1. cubic Ta6FeIr in Pm-3, (111) slab: DFT-r2SCAN (remark: on (111), next to Ta, at a higher saddle than the lowest, with the bond at 1.44 Å) DFT-r2SCAN transition-state energy for bond cleavage in CH4 0.28 eV